crystal & system & theory & remark & result \\
\hline
reaction Rh(cod)(Cp)* + O* → Rh(Cp)* + cyclo[CH(O)CH2CH2CHCHCH2CH2CH]* on Rh(111) & cod: 1,5-cyclooctadiene & r²SCAN+rVV10//rev-vdW-DF2 & this method puts whole depositions too far uphill; the slab's lower magnetic state isn't used & reaction energy for separately adsorbed reactants and products -0.77 eV \\
splitting of chemisorbed or physisorbed CHCHCHCC into CHCHCH* + C2* on aluminum-terminated θ-CuAl2(001) & - & RPBE//rev-vdW-DF2 & not checked against measurements & reaction energy for separately adsorbed reactants and products 0.16 eV \\
Mo (110), bare & reaction MoCp2H2 → C10H11Mo* + H* (by C-H scission; MoCp2H2 = bis(cyclopentadienyl)dihydridomolybdenum) at a full inhibitor layer of (dimethylamino)trimethylsilane (bound by SiMe3(NMe2) → SiC5H14N* + ½ H2; 2.0 per nm²), 1.54 nm² cell & r²SCAN+rVV10 & not checked against measurements; the inhibitors move aside, over an unknown barrier & ΔE_rxn (separated reactants → adsorbed products) -2.26 eV \\
Si(100)-2×1 fully covered by H–Si–Si–OH dimers with the same orientation along the row & reaction O-H* + HfCl4 → O-HfCl3* + HCl, 1.18 nm² cell & ωB97M-V//r²SCAN+rVV10 & not checked against measurements & ΔE_rxn (separated reactants → adsorbed products) -0.78 eV; ΔEr for non-interacting reactants going to non-interacting products -0.61 eV; desorption energy of the gaseous by-product 0.17 eV \\
the reaction (MeCp)* → cyclo[C(CH2)CHCHCHCH]* + H* on Ru(0001) & - & optB88-vdW//rev-vdW-DF2 & not checked against measurements & reaction energy for separately adsorbed reactants and products -0.52 eV \\
H loss from cyclo[C(CH3)CH2CH2CH2CH2]* to the surface, giving cyclo[C(CH3)CH2CH2CH2CH]* + H*, on Ir(211) & - & r²SCAN+rVV10//rev-vdW-DF2 & not checked against measurements & reaction energy for separately adsorbed reactants and products -1.11 eV \\
OH-terminated amorphous Al2O3 (7.2 OH nm⁻²) & reaction BuNH2* → BuNH2 at a full inhibitor layer of butylamine (bound by BuNH2 + OH* → C4H10N* + H2O; 3.6 per nm²), 1.11 nm² cell & HSE06-D3(BJ)//r²SCAN+rVV10 & r2SCAN+rVV10 missed its lab check on layers' densities and losses; one patch of a glass that a learned potential made; the gaseous product is hardly bound there; the slab has a lower form & reaction energy before product desorption 1.00 eV \\
W(110) with 3.5×10¹⁴ cm⁻² F adsorbed on the terrace & etch step *WOF + *F → WOF2(g) (the W is an adatom, and takes F from the terrace), 1.13 nm² cell & r²SCAN+rVV10 & not checked against measurements; a structure isn't fully relaxed; its electronic state is in doubt; the open-shell product is less sure & ΔEr for forming the separated products 5.66 eV; product desorption energy 5.12 eV \\
bond scission in adsorbed AlH3(N(CH3)3) yielding the adsorbates AlH3 and N(CH3)3 on the Co(0001) facet & - & rev-vdW-DF2 & this method puts whole depositions too far uphill & reaction energy for separately adsorbed reactants and products 0.85 eV \\
reaction AlCpI2* → AlCpI* + I* on Al/Co-terminated CoAl(110) & - & rev-vdW-DF2 & this method puts whole depositions too far uphill; a bond is so stretched that an adsorbate may be little more than its pieces; close to its periodic image, so may depend on the cell's size & reaction energy for separately adsorbed reactants and products -0.01 eV \\
OH* → H* + O* on N/Ti-terminated TiN(100) & - & optB88-vdW//rev-vdW-DF2 & not checked against measurements & reaction energy for separately adsorbed reactants and products 0.42 eV \\
surface reaction AlBr2_ads → AlBr_ads + Br_ads on Al3Sc(111), Al/Sc termination & - & RPBE//rev-vdW-DF2 & this method puts whole depositions too far uphill & reaction energy for separately adsorbed reactants and products -0.18 eV \\
α-cristobalite SiO2(101) surface with a single-silanol density of 4.9 nm⁻² & reaction O-Si(OEt)3* → O-Si(OH)(OEt)2* + CH2=CH2 (alkene elimination; following O-H* + Si(OEt)4 → O-Si(OEt)3* + EtOH; the grafted Si is bonded to one O of the surface), 1.63 nm² cell & ωB97M-V//r²SCAN+rVV10 with a CCSD(T) cluster correction & not checked against measurements & ΔE to the non-interacting products (reaction energy) 0.92 eV; reaction energy to the adsorbed products, before desorption 0.60 eV; desorption energy of the gaseous product 0.33 eV \\
clean Si(001)-2×1, strained by +3.0% in its plane & reaction C (second layer) + Si (top layer) → C (top layer) + Si (second layer) (direct exchange between the top two layers; the two bonded atoms swap places directly, with no adatom or vacancy to help), 2.51 nm² cell & rev-vdW-DF2//r²SCAN+rVV10 & not checked against measurements; a bare dimer is flat rather than buckled in some state; on this stretched face a flat dimer may be lower; the surface rearranged as it relaxed & ΔE_rxn -0.62 eV \\
reaction Ti(N(CH3)2)2Cl* → Ti(N(CH3)2)2* + Cl* on Si-terminated C54-TiSi2(111) & - & r²SCAN+rVV10//rev-vdW-DF2 & this method puts whole depositions too far uphill & reaction energy for separately adsorbed reactants and products 0.54 eV \\
the reaction MoO2Br2* + SiH3* → MoO2Br* + SiH3Br* on Si-terminated tetragonal MoSi2(112) & - & optB88-vdW//rev-vdW-DF2 & this method puts whole depositions too far uphill; the surface itself rearranges & reaction energy for separately adsorbed reactants and products 0.21 eV \\
InAs(110) clean surface & reaction P (adatom) + As (top layer) → P (top layer) + As (adatom) (an adatom's exchange into the top layer), 1.57 nm² cell & RPBE//r²SCAN+rVV10 & not checked against measurements & ΔE_rxn -0.08 eV \\
H loss from cyclo[CH2CH2CH2CH2CH2CH2]* to the surface, giving cyclo[CH2CH2CH2CH2CH2CH]* + H*, on Cu(111) & - & rev-vdW-DF2 & not checked against measurements & reaction energy for separately adsorbed reactants and products 0.96 eV \\
*SiH3 → *SiH2 + *H on CoSi2(111) (Si-terminated) & - & optB88-vdW//rev-vdW-DF2 & not checked against measurements & reaction energy for separately adsorbed reactants and products -0.18 eV \\
Rh(CH3)F5* → RhF5* + CH3* on Al/Rh-terminated RhAl(110) & - & r²SCAN+rVV10//rev-vdW-DF2 & this method puts whole depositions too far uphill & reaction energy for separately adsorbed reactants and products -1.49 eV \\
formation of adsorbed carbon and boron atoms from adsorbed BC on silicon-terminated NbSi2(10-12) & - & optB88-vdW//rev-vdW-DF2 & not checked against measurements & reaction energy for separately adsorbed reactants and products 0.39 eV \\
the reaction Si2H6* → SiH3SiH2* + H* on Si-terminated ZrSi2(021) (axes c < a < b) & - & r²SCAN+rVV10//rev-vdW-DF2 & not checked against measurements; a pose with a barely broken bond is lower & reaction energy for separately adsorbed reactants and products -1.55 eV \\